DFT results

r²SCAN run on Mg₃Sc₄Ta (space group P4/mmm) finished: D_calc = 3.991 g/cm^3, ⟨dNN⟩ = 3.109 angstrom, unit cell dimension a = 3.158 angstrom, c = 18.09 angstrom, ⟨d⟩ from the Ta site to its 12 NNs = 3.071 angstrom
r²SCAN run on Mo₃Ni (space group Pm3̄n) finished: D_calc = 10.05 g/cm^3, ⟨dNN⟩ = 2.500 angstrom, unit cell dimension a = 4.857 angstrom, ⟨d⟩ from the Ni site to its 12 NNs = 2.715 angstrom
HSE06+D3 run on H₂As₂ZrO₆ (space group P3̄m1) finished: D_calc = 3.668 g/cm^3, ⟨dNN⟩ = 1.643 angstrom, unit cell dimension a = 5.672 angstrom, c = 5.510 angstrom, average distance from As to its 4 nearest neighbors = 1.628 angstrom
r²SCAN run on InGa₂AlAs₃P (space group Cm) finished: D_calc = 4.748 g/cm^3, ⟨dNN⟩ = 2.442 angstrom, unit cell dimension a = 8.097 angstrom, b = 8.084 angstrom, c = 5.738 angstrom, β angle of the conventional unit cell = 90.11 °